β-Si3N4(0001) with 6.0 NH2 and 6.0 NH per nm², N atom (in C9H24N3Zr; bonded to 2 C and Zr; one of 3 alike) of the adsorbed product of the step N-H* + Zr(NEtMe)4 → N-Zr(NEtMe)3* + HNEtMe, coverage 0.67 per nm² by HSE06 ΔSCF on r²SCAN+rVV10 geometries (remark: not checked against measurements; the product may have lower forms) => N 1s core-electron binding energy shift ΔCEBE relative to N with 2 C and Zr as bonded neighbours in Zr(NEtMe)4 vapour -1.44 eV
Si3N4/Si(001) stack, N atom (bonded to 2 Si at 1.62 to 1.68 Å with an angle of 132°; 4.0 Å from the defect's centre; 0.4 Å into the amorphous Si3N4 from the interface) at a Si vacancy (charge 0; 2.5 Å into the Si from the interface) in a stack by HSE06 ΔSCF (remark: atoms' shifts narrowly missed their lab check; one small model of the interface; atoms move off their sites) => N 1s chemical shift from the average binding energy in the bulk-like region of the amorphous Si3N4 in the absence of the defect -1.60 eV